Calculated properties

stannite Cu2HgGeS4 (I-42m), +2.25% uniaxial strain along [110] by r²SCAN -> mean lateral strain ε$_{lat}$ -0.729 %
rhombohedral CaLu$_2$ZrCu$_4$ (R$\bar{3}$m, no. 166), +1.5% [0001] uniaxial strain by PBE -> mean lateral strain ε$_{lat}$ -0.358 %